{"compound": "Si", "system": "tin on a lattice site next to nitrogen in an interstitial position (Sn_Si–Nᵢ), charge +1, Cs symmetry, local vibrational mode: the 3rd highest of 3, mostly of atoms other than the defect's N", "method": "HSE06 at r2SCAN's lattice", "remark": "the structure may be metastable in r2SCAN", "vibrational wavenumber in the harmonic approximation using a cell with 64 sites and a single k point [cm^-1]": 551}